| compound | symmetry | functional | electronic density of states near the Fermi level (within about 0.2 eV) [states/eV per atom] |
|---|---|---|---|
| orthorhombic W₃TiC₄ | Cmm2, #35 | HSE | 0.476 |